Computed values

r²SCAN gives a Zn atom (bonded to 4 O; 3.45 Å from the defect) at interstitial H (charge -1; as H on metal; nearest metals Ga at 1.7 Å, Zn at 1.7 Å, Zn at 3.4 Å, In at 3.6 Å and Zn at 3.6 Å) in amorphous InGaZnO4 of low density (4.75 g/cm³) (remark: not checked against measurements; a learned potential made the glass; usually not the lowest form at this charge; without the cell's charged background, about 0.2 eV higher per unit of positive charge; with the core hole its sign may differ) a Zn 1s binding energy shift in the initial-state approximation, relative to the Zn mean in the pristine film of -0.47 eV and an initial-state chemical shift of the Zn 1s XPS binding energy from the same atom's defect-free value of -0.23 eV.